At the r2SCAN level, M-YTaO4 (C2/c) (remark: doubtful) shows a m<sub>e</sub>* of 1.37 m₀.

According to r²SCAN+rVV10, Sb<sub>4</sub>SSe<sub>2</sub>Te<sub>3</sub> (Cm) (remark: doubtful: the gap is so narrow that the bands may be inverted) has a m<sub>e</sub>* of 0.16 m₀.

At the PBE+D3(BJ) level, a 2D sheet of hafnium tin selenide HfSn<sub>2</sub>Se<sub>6</sub> (C2/m) (number of layers: 2) (remark: doubtful: the gap is so narrow that the bands may be inverted) shows a m<sub>e</sub>* of 0.78 m₀.

According to PBEsol, Na<sub>2</sub>Ga<sub>2</sub>Si<sub>3</sub>GeO<sub>12</sub> (P1) has a m<sub>e</sub>* of 0.40 m₀.

At the r²SCAN+rVV10 level, a 2D sheet of ordered W<sub>0.5</sub>Mo<sub>0.5</sub>Se<sub>2</sub> (Pmma) (1 layer thick) shows a m<sub>e</sub>* of 0.43 m₀.

At the PBE level, Cd<sub>3</sub>Zn<sub>2</sub>Se<sub>4</sub>Te (Cm) shows a m<sub>e</sub>* of 0.06 m₀.

According to LDA, ordered ZnS<sub>0.75</sub>Se<sub>0.25</sub> (Pmm2) has a m<sub>e</sub>* of 0.14 m₀.

At the PBE level, BVS<sub>4</sub> (I-4) shows a m<sub>e</sub>* of 0.78 m₀.

According to rVV10, a 2D sheet of α-GeS (number of layers: 2) (remark: doubtful) has a m<sub>e</sub>* of 1.42 m₀.

According to PBE, K3SbSe4 (R3c) has a m<sub>e</sub>* of 0.69 m₀.

At the PBEsol level, ScGaIn2O6 (R3) shows a m<sub>e</sub>* of 0.28 m₀.

At the optB86b-vdW level, ordered In<sub>2</sub>Te<sub>1.5</sub>S<sub>1.5</sub> (P1) shows a m<sub>e</sub>* of 0.13 m₀.

At the PBE level, Bi<sub>3</sub>SbS<sub>3</sub>Te<sub>3</sub> (Cm) shows a m<sub>e</sub>* of 0.20 m₀.

According to r²SCAN+rVV10, the aluminum niobium oxide AlNbO<sub>4</sub> (Pbcn) has a m<sub>e</sub>* of 1.03 m₀.

At the PBEsol level, SnSi<sub>2</sub>N<sub>4</sub> (Pm) shows a m<sub>e</sub>* of 0.39 m₀.

At the PBE level, the manganese zirconium tin oxide Mn<sub>2</sub>ZrSnO<sub>6</sub> (R3) (remark: not the ground state) shows a m<sub>e</sub>* of 0.36 m₀.